Simulation summary

Within DFT-PBEsol, Ge2WO5 (space group C2/m) (remark: doubtful) is found to have a mean electron effective mass of 0.93 electron masses.
Within DFT-PBE, ZnSiO₃ (space group Imm2, #44) (-2% uniaxial strain along [010]) is found to have a mean electron effective mass of 0.32 electron masses.
Within DFT (LDA), Tl₂ClBr (space group P4/mmm, #123) (remark: doubtful) is found to have a mean electron effective mass of 0.18 electron masses.
Cs₂Te₃ (space group Cmc2₁, #36) was studied in DFT (LDA), where its mean electron effective mass equals 0.60 electron masses.
YAl₂InN₄ (space group I4̄m2, #119) was studied in DFT-PBEsol, where its mean electron effective mass equals 0.16 electron masses.
Sr₂TiSnO₆ (space group Fm3̄m, #225) (-1% biaxial strain in the (001) plane) was studied in DFT-PBEsol (remark: doubtful), where its mean electron effective mass equals 2.92 electron masses.
GaAlP2 (space group P3m1) (+1.6% uniaxial strain along [0001]) was studied in revPBE (remark: doubtful), where its mean electron effective mass equals 0.30 electron masses.
Within r2SCAN+D3(BJ)-ATM, YInAlGaO6 (space group R3) (+1% biaxial strain in the (0001) plane) is found to have a mean electron effective mass of 0.35 electron masses.
Within DFT (r2SCAN), Sc₃GaN₄ (space group P2₁/m, #11) is found to have a mean electron effective mass of 0.36 electron masses.
Ba₂TiSnO₆ (space group Pmm2, #25) (-2.4% biaxial strain in the (100) plane) was studied in DFT-PBE, where its mean electron effective mass equals 0.37 electron masses.
Within DFT-PBE, ZrGeSiO₆ (space group P2, #3) is found to have a mean electron effective mass of 0.91 electron masses.
Within RPBE, Al₅InAs₆ (space group P31m, #157) is found to have a mean electron effective mass of 0.09 electron masses.
Tl3AsSe2S (space group Cm) (+1.6% uniaxial strain along [001], other dimensions held) was studied in DFT-PBE, where its mean electron effective mass equals 0.36 electron masses.
BaSc₂ZrO₆ (space group P4/mmm, #123) was studied in PW91, where its mean electron effective mass equals 0.75 electron masses.
antifluorite Be₂C (-2.25% uniaxial strain along [111], other dimensions held) was studied in TPSS, where its mean electron effective mass equals 0.29 electron masses.
Within DFT-PBEsol, PbSrZr₂O₆ (space group Amm2, #38) (on the lattice of BaSrZr2O6) (remark: doubtful) is found to have a mean electron effective mass of 0.90 electron masses.